Simulation summary

| crystal | space group | case | theory | remark | calculated E<sub>gap</sub> [eV] | observed |
|---|---|---|---|---|---|---|
| TiCo<sub>6</sub>Si<sub>6</sub> | P6/mmm | (10-11) surface plane, t<sub>film</sub> = 7.3 Å | r²SCAN | doubtful | 0.00 | - |
| Pt<sub>3</sub>AuSb<sub>8</sub> | R-3 | (0001) surface plane, t<sub>film</sub> = 3.8 Å | HSE06 | - | 0.00 | - |
| CeCoGeH | P4/nmm | (101) surface plane, t<sub>film</sub> = 10.4 Å | HSE06 | doubtful: the gap is so narrow that the bands may be crossed or inverted | 0.11 | - |
| Pb4SnS4Se | Imm2 | - | HISS+SOC | - | 0.25 | - |
| CsHgBrI<sub>2</sub> | P2<sub>1</sub>/m | (100) surface plane, t<sub>film</sub> = 7.8 Å | TASK | - | 3.30 | - |
| Ba2HoNbO6 | Fm-3m | (110) surface, 5.9 Å film | HSE06 | - | 3.55 | - |
| KGeO<sub>6</sub>I | P312 | - | LDA | - | 2.83 | - |
| MgScZr2 | P4mm | (110) surface, 11.1 Å film | HSE03 | - | 0.00 | - |
| TaV<sub>2</sub> Laves phase | Fd-3m | - | r2SCAN+SOC | - | 0.00 | band gap = 0 eV (C-15, a metal, no gap) |
| TiSi | Cmmm | (100) surface plane, t<sub>film</sub> = 12.6 Å | rVV10 | - | 0.00 | bulk TiSi (Pnma): band gap = 0 eV (metallic, no gap) |
| SrCaMg<sub>4</sub>As<sub>2</sub>P<sub>2</sub> | Cmmm | - | HSE06 | - | 0.95 | - |
| Rb<sub>2</sub>PdH<sub>2</sub> | I4/mmm | (001) surface plane, t<sub>film</sub> = 12.7 Å | HISS | - | 1.80 | - |
| CaMgP | I4/mmm | (100) surface plane, t<sub>film</sub> = 10.2 Å | HSE06 | - | 0.00 | - |
| CaNbRh<sub>2</sub> | - | (110)-cut slab, around 9 Å in thickness, indices relative to the ordered structure's axes | r²SCAN | - | 0.00 | - |
| SrB<sub>2</sub>C<sub>2</sub> | I4/mcm | - | r2SCANh | - | 0.98 | - |
| MnFe<sub>2</sub>Ge | F-43m | - | HSE06 | - | 0.00 | - |